1. indium-doped ZrO2 in the polar Pca2_1 phase, In on 6.25% of cation sites with compensating V_O on 1.56% of O sites, (001) film at -2% biaxial strain, one quasi-random Zr30In2O63 cell, uniform polarization reversal with the polar and spacer layers swapping roles: DFT-PBEsol (remark: the same calculation in r2SCAN+rVV10 missed its lab check; real films switch at far lower fields) intrinsic coercive field from the maximum slope of the switching path, forward 7.9 MV/cm, ideal coercive field from the steepest point of the switching energy profile, backward 6.8 MV/cm